Calculated properties

Calculations on Al(N(CH3)2)2Cl adsorbed on Al-terminated NiAl(100) with RPBE//rev-vdW-DF2 (remark: the same calculation in rev-vdW-DF2 missed its lab check) yield an adsorption energy (negative if bound) of -1.98 eV and a formation energy (against Al(s), CH4(g), NH3(g), HCl(g) and H2(g)) of 1.22 eV. Calculations on a Ga atom (bonded to 5 O at 1.84 to 2.06 Å) in amorphous Ga-Zn oxide (Ga:Zn = 5:1) (defect-free, quenched sample 4) with r²SCAN (remark: such values missed their lab check; a learned potential made the glass) yield a quadrupole coupling C_Q of ⁷¹Ga of -11.4 MHz and a field-gradient asymmetry η of 0.64. With r²SCAN on HSE06 geometries, we obtain for F on C's site next to P on C's site in 4H-SiC [P63mc] (4H polytype, charge +1, spin 1/2, on the quasi-cubic site of C and the quasi-cubic site of C, about C1 symmetry, nucleus: C with 4 Si at 1.88 to 1.89 Å, 4.95 Å from the atom with the most spin) (remark: in a test radical the isotropic part was over 25% off the all-electron value) an isotropic ¹³C hyperfine coupling a of 32.1 MHz and an axial ¹³C hyperfine coupling b (A∥ = a + 2b) of 4.15 MHz. With r²SCAN, we obtain for a Ca–F defect pair (Ca_Hf–F_i) in monoclinic hafnium(IV) oxide [P21/c] (net magnetization 1 μB (q = -2), 0 μB (q = -3), metastable geometry for q = -3) (remark: one charge is never the lowest (negative U); this method missed its lab check) a transition level above valence band (-2/-3) of 1.59 eV and a transition level below conduction band (-2/-3) of 3.00 eV. Calculations on an O atom (bonded to 1 In and 3 Zn; 3.98 Å from the defect) at interstitial H (charge +1; as a hydroxyl; nearest metals In at 2.6 Å, In at 2.6 Å, Ga at 2.6 Å, Ga at 2.7 Å and In at 3.0 Å) in amorphous multicomponent oxide with In, Ga and Zn cations in a mole ratio of 3:2:1 with r²SCAN (remark: not checked against measurements; a learned potential made the glass; without the cell's charged background, about 0.2 eV higher per unit of positive charge; with the core hole its sign may differ) yield an initial-state O 1s binding-energy shift (relative to its element's mean in the defect-free film) of 0.23 eV and an initial-state O 1s binding-energy shift (relative to the same atom without the defect) of 0.07 eV. With CCSD(T)//ωB97X-D3(BJ), we obtain for gaseous BCl2(NC4H8) (name: dichloro(pyrrolidino)borane) (remark: not checked against measurements; the ion is at best metastable; a dipole-bound anion wouldn't show in this basis) an adiabatic electron affinity of -0.62 eV. Calculations on an O atom (bonded to 2 In and 1 Zn at 1.93 to 2.10 Å) in amorphous In-Zn oxide (In:Zn = 1:3) (defect-free, quenched sample 5) with r²SCAN (remark: such values missed their lab check; a learned potential made the glass) yield a quadrupole coupling C_Q of ¹⁷O of 5.43 MHz and a field-gradient asymmetry η of 0.48. With r²SCAN on r²SCAN+rVV10 geometries, we obtain for a C atom (in C8H23N2Si; bonded to 3 H and C; 3.9 Å above the adsorbate-free surface's top heavy atom; one of 2 alike) of reacted SiH2(NEt2)2 (turned into C8H23N2Si (with H from the slab, on Ru)) on Ru(0001) with 1 ML of H in fcc sites (adsorbed at an areal density of 0.63/nm²) (remark: other products may be lower) a Bader charge of C (ground state) of 0.00 e and a range of the initial-state C 1s shifts over the like atoms (highest less lowest) of 0.32 eV. With r²SCAN with a full core hole, we obtain for an O atom (of a hydroxyl; neighbours Ga at 1.89 Å (which has 4 O), Zn at 2.17 Å (5 O), In at 2.19 Å (5 O); H at 1.012 Å; 1.01 Å from the defect) at interstitial H (charge +1; as a hydroxyl; nearest metals Ga at 2.5 Å, In at 2.6 Å, In at 2.6 Å, Zn at 2.8 Å and In at 2.9 Å) in amorphous multicomponent oxide with In, Ga and Zn cations in a mole ratio of 2:1:1 (convolved with a 1 eV broadening function, energies calibrated on the observed peak of ZnO) (remark: such values missed their lab check; a learned potential made the glass) an onset of the O K-edge absorption (where the cross-section reaches 0.25 Mb) of 533.75 eV, a centroid of the O K-edge absorption (over 528 to 548 eV) of 539.93 eV, a peak energy of the O K-edge absorption (1st of 2 peaks) of 535.6 eV and a peak energy of the O K-edge absorption (2nd of 2 peaks) of 539.6 eV. With r²SCAN+rVV10, we obtain for HfO2 (Pbcn, SG 60) with lanthanum at 6.25% of cation sites, charge neutrality being kept by oxygen vacancies at 1.56% of oxygen sites (on a (111) polar-phase template at +1% epitaxial strain, in its own energetically favored orientation, one Hf30La2O63 quasirandom configuration) (remark: not checked against measurements) a shortest edge of the pseudocubic cell of 5.031 Å, a middle edge of the pseudocubic cell of 5.206 Å and a longest edge of the pseudocubic cell of 5.473 Å. Calculations on an N atom (in C8H24N4Ta; bonded to 2 C and Ta, and to W of the surface; one of 3 alike) of the adsorbed product of the step Ta(NMe2)5 → Ta(NMe2)4* + NMe2* on adsorbate-free W(110) (adsorbed at an areal density of 0.88/nm²) with PBEsol ΔSCF on r²SCAN+rVV10 geometries (remark: not checked against measurements; the product may have lower forms) yield a core-level N 1s binding-energy shift (relative to N bonded to 2 C and Ta in gaseous Ta(NMe2)5, a mean over 5 such atoms, after adding the adsorbate-free surface's work function) of 1.22 eV. Calculations on the band of the Si-O stretch of OH bonded to Ru and Si (mixed with the Si-O stretch of OH bonded to Si; one mode per cell) at the reacting site before the step O-H* + O-Ru(C5H5)* → (O)2Ru* + CpH (earlier: RuCp2 binds at O-H and loses Cp as CpH) on amorphous SiO2 with 4.1 OH per nm² (1.5 nm² cell) with r²SCAN+rVV10 (remark: not checked against measurements; one small patch, and a learned potential made the glass) yield an infrared intensity (per cell, field normal to the surface) of 15 km/mol. With HSE06 on r²SCAN geometries, we obtain for a Ga atom (bonded to 4 O; 3.77 Å from the defect) at interstitial H (charge +1; as a hydroxyl; nearest metals Zn at 2.3 Å, In at 2.6 Å, Ga at 2.8 Å, Zn at 2.9 Å and Ga at 2.9 Å) in amorphous multicomponent oxide with In, Ga and Zn cations in a mole ratio of 1:3:2 (remark: such values missed their lab check; a learned potential made the glass; includes a lasting rearrangement of the glass) a quadrupole coupling C_Q of ⁷¹Ga of -9.2 MHz. Calculations on a P–Y defect pair (P_Si–Y_Zr) in zirconium(IV) silicate [I41/amd] (net charge 0 e) with r²SCAN (remark: such values missed their lab check) yield an initial-state O 1s binding-energy shift from the perfect crystal (mean over 2 atoms 1.3 Å from the defect's centre) of 0.61 eV, an initial-state O 1s binding-energy shift from the perfect crystal (mean over 2 atoms 2.4 Å from the defect's centre) of -0.46 eV, an initial-state O 1s binding-energy shift from the perfect crystal (mean over 2 atoms 2.8 Å from the defect's centre) of 0.85 eV, an initial-state O 1s binding-energy shift from the perfect crystal (mean over 2 atoms 2.9 Å from the defect's centre) of -0.38 eV, an initial-state O 1s binding-energy shift from the perfect crystal (mean over 2 atoms 3.7 Å from the defect's centre) of -0.36 eV and an initial-state Si 2p binding-energy shift from the perfect crystal (one atom 4.5 Å from the defect's centre) of -0.23 eV. Calculations on the etch step (*N)2SiF2 + HF(g) + HF(g) → (*N)SiF3 + *NH + HF(g) (HF breaking the Si-N back bond, with a second HF as the proton's relay; once the site has reacted with 1 HF) on a-Si3N4 with 4.3 NH2/nm² and 4.3 NH/nm² (site: Si, initial bonds: F 1.59 Å, F 1.61 Å, N 1.73 Å, N 1.75 Å, bond broken: 1.73 Å, cell area: 1.16 nm²) with HSE06-D3(BJ)//r²SCAN+rVV10 (remark: not checked against measurements; a better way to the gas may need less; its edge-sharing tetrahedra may be unusually reactive; one patch of a glass that a learned potential made; one site of one small amorphous model; the surface is metastable, as it has a lower form) yield a desorption energy of the gaseous product of 0.72 eV. With r²SCAN-D4//ωB97X-D3(BJ), we obtain for the gas-phase reaction MoO2Cl2 + CH3SH → MoO2(CH3S)Cl + HCl (remark: the same calculation in ωB97M-V missed its lab check on activation energies) an activation enthalpy at 298 K (from separated reactants, singlet path) of 39.7 kJ/mol. Calculations on gaseous Ta(NtBu)(NEt2)2 (name: (tert-butylimido)bis(diethylamido)tantalum) with G0W0@ωB97X-D3(BJ)//ωB97X-D3(BJ) (remark: not checked against measurements) yield a binding energy of occupied level 7 (counted from the highest, with levels of like energy grouped) of 11.6 eV, a binding energy of occupied level 8 (counted from the highest, with levels of like energy grouped) of 11.7 eV, a binding energy of occupied level 9 (counted from the highest, with levels of like energy grouped) of 12.2 eV, a binding energy of occupied level 10 (counted from the highest, with levels of like energy grouped) of 12.6 eV, a binding energy of occupied level 11 (counted from the highest, with levels of like energy grouped) of 12.9 eV and a binding energy of occupied level 12 (counted from the highest, with levels of like energy grouped) of 13.2 eV. Calculations on an In atom (bonded to 5 O; to 6 O without the defect; 2.34 Å from the defect) at an O vacancy (charge +2; the missing O was bonded to 2 In and 2 Zn; nearest metals Zn at 2.3 Å, In at 2.3 Å, In at 2.3 Å, Zn at 2.8 Å and Zn at 3.2 Å) in amorphous multicomponent oxide with In, Ga and Zn cations in a mole ratio of 1:1:2 with r²SCAN (remark: such values missed their lab check, which had only other elements; a learned potential made the glass) yield a quadrupole coupling C_Q of ¹¹⁵In of -226 MHz and a field-gradient asymmetry η of 0.62. Calculations on a surface O atom (bonded to 2 Al, and to Al of the adsorbate; accepting an H bond from O; level with the adsorbate-free surface's top heavy atom) beside the adsorbed product of the step O-AlMe2* + O → O-AlMe(CH2)* + OH (earlier: AlMe3 monomer binds at O-H and loses Me as CH4) on hydroxylated α-Al2O3(0001), with 15.3 bridging OH per nm² (coverage 0.73 per nm²) with r²SCAN ΔSCF on r²SCAN+rVV10 geometries (remark: its lab check passed, but had no case like this; the product may have lower forms) yield a core-level O 1s binding energy (from the vacuum level of the adsorbate-free surface, calibrated to one measured line) of 534.10 eV, a core-level O 1s binding-energy shift (relative to the substrate's own line) of -0.14 eV, an initial-state part of the O 1s shift (relative to the substrate's own line) of -0.46 eV and a final-state (screening) part of the O 1s shift (relative to the substrate's own line) of 0.32 eV. Calculations on an excess bromine atom in a-WN (in one cell, at the most stable site, with nearby atoms W 2.62, W 2.65, N 2.77, N 2.97, W 2.99, W 3.03, W 3.06, W 3.10, W 3.26, W 3.27 Å away) with r²SCAN (remark: a most stable site has a host atom moved to another place, and a lower one may have been missed; a learned potential made the glass) yield a vibrational frequency of Br in the fixed host (lowest of three modes) of 100 cm⁻¹, a vibrational frequency of Br in the fixed host (middle of three modes) of 164 cm⁻¹ and a vibrational frequency of Br in the fixed host (highest of three modes) of 189 cm⁻¹. With HSE06 ΔSCF on r²SCAN+rVV10 geometries, we obtain for an O atom (in O2; bonded to O) of reacted O3 (split into H2NO (with NH2 from the slab, with no bond to the surface) and O2 (on Ga)) on GaN(10-10), with one NH2 on each top Ga and one H on each top N (coverage 1.01 per nm²) (remark: not checked against measurements; other products may be lower; less sure, as electrons probably drifted into a level that the hole pulls down) a core-level O 1s binding-energy shift (relative to O bonded to 2 O in gaseous O3) of -11.17 eV. With HSE06 on r²SCAN geometries, we obtain for a Ga atom (bonded to 5 O at 1.87 to 1.98 Å) in amorphous In-Ga-O with In:Ga = 1:5 (defect-free quenched configuration #3) (remark: such values missed their lab check; a learned potential made the glass; the sign means little, as η is near 1) a quadrupole coupling C_Q of ⁷¹Ga of 15.5 MHz. With r²SCAN, we obtain for an O atom (bonded to 2 Ga and 1 Zn at 1.83 to 1.94 Å) (the higher in coupling of 2 such) in amorphous Ga-Zn-O with Ga:Zn = 2:1 (defect-free quenched configuration #3) (remark: such values missed their lab check; a learned potential made the glass) a quadrupole coupling C_Q of ¹⁷O of 6.07 MHz and a field-gradient asymmetry η of 0.87. With LAK + defect scattering theory, we obtain for a W–vacancy defect pair (W_i–V_Si) in nickel disilicide [Fm-3m] (in a hole beside the vacant site) (remark: not checked against measurements; the real crystal may never be dilute in its defects) a residual resistivity in the dilute limit of 32.9 μΩ cm per at.%.